formula; case; method; remark; result
protonolysis channel of the gas-phase NbF5 + (CH3)3CNH2 reaction leading to Nb((CH3)3CNH)F4 + HF; -; PBE0-D3(BJ)//ωB97X-D3(BJ); "the same calculation in ωB97M-V missed its lab check on activation energies; the saddle lies below the separated products"; activation enthalpy at 298 K (from separated reactants, singlet path) 34.8 kJ/mol
the gas-phase abstraction Ru(C2H5)Cp(CO)2 + CH3 → Ru(CH3CH)Cp(CO)2 + CH4; -; r2SCAN-D4//ωB97X-D3(BJ); the same calculation in ωB97M-V missed its lab check on activation energies; activation enthalpy at 298 K (from separated reactants, doublet path) 21.1 kJ/mol
gas-phase formation of GeH3NHNH2 and H2 from GeH4 and N2H4 by protonolysis; -; PBE0-D3(BJ)//ωB97X-D3(BJ); the same calculation in ωB97M-V missed its lab check on activation energies; activation enthalpy at 298 K (from separated reactants, singlet path) 180.5 kJ/mol
gas-phase reaction B(OMe)3 → BH(OMe)2 + HCHO; -; ωB97M-V//PBE0-D3(BJ); not checked against measurements; "activation enthalpy at 298 K (one step) 310.0 kJ/mol; Gibbs energy of activation at 298 K and 1 bar (one step) 309 kJ/mol; Gibbs energy of activation at 500 K and 1 bar (one step) 308 kJ/mol; Gibbs energy of activation at 700 K and 1 bar (one step) 306 kJ/mol"
gas-phase reaction V(NEt2)4 → V(NHEt)(NEt2)3 + C2H4; -; r2SCAN-D4//PBE0-D3(BJ); not checked against measurements; activation enthalpy at 298 K (one step) 247.7 kJ/mol
gas-phase formation of MoO2ClI and HI from MoO2I2 and HCl by protonolysis; -; r2SCAN-D4//ωB97X-D3(BJ); the same calculation in ωB97M-V missed its lab check on activation energies; activation enthalpy at 298 K (from separated reactants, singlet path) 45.4 kJ/mol
vapor-phase ligand metathesis of SiH3N(CH3)2 with SiH2Cl2 giving SiH3Cl and SiH2ClN(CH3)2; -; CCSD(T)//ωB97X-D3(BJ); not checked against measurements; activation enthalpy at 298 K (from separated reactants, singlet path) 39.2 kJ/mol
gas-phase reaction Zr(N(CH3)2)4 → Zr(CH3NCH2)(N(CH3)2)2 + HN(CH3)2; -; rev-vdW-DF2//PBE0-D3(BJ); "the same calculation in ωB97M-V missed its lab check on main-group barriers; the saddle lies below the separated products"; activation enthalpy at 298 K (one step) 130.3 kJ/mol
gas-phase abstraction Ru(EtCp)2 + OH → Ru(cyclo[C(CHCH3)CHCHCHCH])(EtCp) + H2O; -; PBE0-D3(BJ)//ωB97X-D3(BJ); the same calculation in ωB97M-V missed its lab check on activation energies; activation enthalpy at 298 K (from separated reactants, doublet path) -31.0 kJ/mol
vapor-phase ligand metathesis of MoF6 with SiH(CH3)3 giving MoHF5 and SiF(CH3)3; -; ωB97M-V//ωB97X-D3(BJ); "not checked against measurements; part of the path wasn't followed, so the barrier may be higher"; activation enthalpy at 298 K (from separated reactants, singlet path) 54.9 kJ/mol
gas-phase reaction Hf(nPr)(NMe2)3 → HfH(NMe2)3 + propene; -; PBE0-D3(BJ); not checked against measurements; "activation enthalpy at 298 K (one step) 136.7 kJ/mol; activation entropy at 298 K and 1 bar (one step) -7 J/(mol K)"
the gas-phase reaction HfCpCl3 + SiH3OH → Hf(OSiH3)Cl3 + CpH; "second reactant: a molecular model of a lone silanol, in its smallest model; surface modeled: silica"; r2SCAN-D4//ωB97X-D3(BJ); not checked against measurements; activation enthalpy at 298 K (from separated reactants, singlet path) 45.5 kJ/mol